{"compound": "orthorhombic BeCd3Se2Te2", "space_group": "Pmm2, no. 25", "method": "r2SCAN", "G_VRH [GPa]": 18.13, "VRH Young's modulus [GPa]": 48.57, "ν_VRH": 0.339, "longitudinal sound velocity v_l (polycrystalline) [km s⁻¹]": 3.679, "S-wave velocity of the polycrystalline material [km s⁻¹]": 1.815}
{"compound": "MgCu2I4", "space_group": "I-42m", "method": "MACE-MPA-0+D3(BJ) (machine-learned potential)", "G_VRH [GPa]": 8.49, "VRH Young's modulus [GPa]": 22.56, "elastic modulus C11 [GPa]": 29.27, "elastic modulus C12 [GPa]": 21.02, "elastic modulus C13 [GPa]": 18.07, "elastic modulus C33 [GPa]": 26.47}
{"compound": "cubic MnIr3Ga4", "space_group": "Im-3m, no. 229", "method": "PET-OMat-S (machine-learned potential)", "remark": "not the ground state", "G_VRH [GPa]": 61.01, "VRH Young's modulus [GPa]": 163.1, "elastic modulus C11 [GPa]": 221.1, "elastic modulus C12 [GPa]": 139.0, "elastic modulus C44 [GPa]": 79.60, "ν_VRH": 0.337}
{"compound": "tetragonal Na2Bi2O2SSe", "space_group": "P4mm, no. 99", "method": "SevenNet-l3i5+D3(BJ) (machine-learned potential)", "G_VRH [GPa]": 26.74, "VRH Young's modulus [GPa]": 71.64, "elastic modulus C11 [GPa]": 122.7, "elastic modulus C12 [GPa]": 63.42, "elastic modulus C13 [GPa]": 49.07, "elastic modulus C33 [GPa]": 106.1}
{"compound": "tetragonal Pd4Cu2InGa", "space_group": "I4/mmm, no. 139", "method": "PET-OMat-S (machine-learned potential)", "G_VRH [GPa]": 51.82, "VRH Young's modulus [GPa]": 138.5, "elastic modulus C11 [GPa]": 216.8, "elastic modulus C12 [GPa]": 84.51, "elastic modulus C13 [GPa]": 122.2, "elastic modulus C33 [GPa]": 175.8}
{"compound": "rhombohedral Cd3HgSe4", "space_group": "R3m, no. 160", "method": "PBEsol", "G_VRH [GPa]": 15.02, "VRH Young's modulus [GPa]": 41.10, "elastic modulus C11 [GPa]": 77.00, "elastic modulus C12 [GPa]": 41.91, "elastic modulus C13 [GPa]": 36.90, "elastic modulus C33 [GPa]": 80.88}
{"compound": "Pb2Ge3O8", "space_group": "C2/m", "method": "SevenNet-l3i5 (machine-learned potential)", "G_VRH [GPa]": 27.36, "VRH Young's modulus [GPa]": 70.01, "ν_VRH": 0.279, "longitudinal sound velocity v_l (polycrystalline) [km s⁻¹]": 3.630, "S-wave velocity of the polycrystalline material [km s⁻¹]": 2.008, "elastic Debye temperature θ_D [K]": 274.4}
{"compound": "tetragonal BaAu4Bi4", "space_group": "I4/m, no. 87", "method": "PBEsol", "G_VRH [GPa]": 8.11, "VRH Young's modulus [GPa]": 23.06, "elastic modulus C11 [GPa]": 54.16, "elastic modulus C12 [GPa]": 38.01, "elastic modulus C13 [GPa]": 45.16, "elastic modulus C33 [GPa]": 99.80}
{"compound": "NbGa", "space_group": "Pnma", "method": "HSE06", "G_VRH [GPa]": 97.81, "VRH Young's modulus [GPa]": 246.4, "highest zone-center phonon frequency of the computed cell [cm^-1]": 297.6, "ν_VRH": 0.260, "longitudinal sound velocity v_l (polycrystalline) [km s⁻¹]": 6.060, "S-wave velocity of the polycrystalline material [km s⁻¹]": 3.452}
{"compound": "Y3Te2S2", "space_group": "C2/m", "method": "PET-MAD-S 1.6 (machine-learned potential)", "G_VRH [GPa]": 21.27, "VRH Young's modulus [GPa]": 55.10, "ν_VRH": 0.295, "longitudinal sound velocity v_l (polycrystalline) [km s⁻¹]": 3.986, "S-wave velocity of the polycrystalline material [km s⁻¹]": 2.148, "elastic Debye temperature θ_D [K]": 229.3}
{"compound": "monoclinic HgTeSe2", "space_group": "C2/m, no. 12", "method": "rev-vdW-DF2", "G_VRH [GPa]": 16.83, "VRH Young's modulus [GPa]": 43.10, "ν_VRH": 0.281, "hole eff. mass (directional harmonic avg.) [m_0]": 0.400}
{"compound": "cubic LaCoZn3", "space_group": "Pm-3m, no. 221", "method": "SevenNet-l3i5 (machine-learned potential)", "G_VRH [GPa]": 30.47, "VRH Young's modulus [GPa]": 81.32, "elastic modulus C11 [GPa]": 187.3, "elastic modulus C12 [GPa]": 29.22, "elastic modulus C44 [GPa]": 14.03, "ν_VRH": 0.335}
{"compound": "Ta7Cu6", "space_group": "R-3m", "method": "PET-OMat-S (machine-learned potential)", "G_VRH [GPa]": 69.15, "VRH Young's modulus [GPa]": 184.0, "elastic modulus C11 [GPa]": 281.6, "elastic modulus C12 [GPa]": 150.7, "elastic modulus C13 [GPa]": 122.7, "elastic modulus C33 [GPa]": 277.8}
{"compound": "ScHf2As", "space_group": "Cmcm", "method": "MACE-MPA-0 (machine-learned potential)", "G_VRH [GPa]": 44.91, "VRH Young's modulus [GPa]": 116.9, "ν_VRH": 0.302, "longitudinal sound velocity v_l (polycrystalline) [km s⁻¹]": 4.044, "S-wave velocity of the polycrystalline material [km s⁻¹]": 2.154, "elastic Debye temperature θ_D [K]": 262.0}
{"compound": "tetragonal Hf2Ta5", "space_group": "I4/mmm, no. 139", "method": "MACE-MPA-0 (machine-learned potential)", "G_VRH [GPa]": 31.64, "VRH Young's modulus [GPa]": 88.69, "elastic modulus C11 [GPa]": 165.3, "elastic modulus C12 [GPa]": 132.7, "elastic modulus C13 [GPa]": 140.5, "elastic modulus C33 [GPa]": 211.0}
{"compound": "rhombohedral Hf3VO8", "space_group": "R-3m, no. 166", "method": "PET-OMat-S (machine-learned potential)", "G_VRH [GPa]": 119.0, "VRH Young's modulus [GPa]": 307.3, "elastic modulus C11 [GPa]": 399.3, "elastic modulus C12 [GPa]": 143.0, "elastic modulus C13 [GPa]": 196.2, "elastic modulus C33 [GPa]": 333.7}